Task: estimate the DFT-r2SCAN result for AlGe4 (Cmcm).
Answer: density 4.80 g cm⁻³, signed distance to the hull of all other phases (positive above) 23 meV atom⁻¹, E_coh per atom 3.80 eV atom⁻¹ and density of states at the Fermi level 0.10 per eV per atom

Task: estimate the r2SCAN+rVV10 result for AgSn2Bi3 (P3m1).
Answer: volume per atom 32.0 Å^3/atom

Task: estimate the r2SCAN+rVV10 result for CrHfNSe2 (R-3m).
Answer: density 7.64 g cm⁻³, signed distance to the hull of all other phases (positive above) 18 meV atom⁻¹ and E_coh per atom 5.50 eV atom⁻¹

Q: What does DFT-r2SCAN give for BaIn2RuO6 (Pnma)?
A: The density is 6.84 g cm⁻³, the signed distance to the hull of all other phases (positive above) is 115 meV atom⁻¹ and the E_coh per atom is 4.85 eV atom⁻¹.